First-principles data

Q: What does r2SCAN give for hexagonal NaBaPdH3 in P6_3/mmc, hexagonal?
A: The dω_max/dP is 25.0 cm-1/GPa, the Grüneisen parameter of the highest-frequency mode is 0.61, the minimum phonon Gruneisen parameter with a low-frequency cutoff of 50 cm-1 is 0.1 and the bulk modulus B is 38 GPa.